Computed values

Within DD-RSH-CAM, O on P's site in Sr3P14 (P21/c) (site 4e at 0.25 0.0 0.68) is found to have a transition level above valence band (+1/0) of 1.85 eV, a transition level below conduction band (+1/0) of 0.90 eV, a transition level above valence band (0/-1) of 1.85 eV, a transition level below conduction band (0/-1) of 0.90 eV, a transition level above valence band (-1/-2) of 2.03 eV and a transition level below conduction band (-1/-2) of 0.72 eV.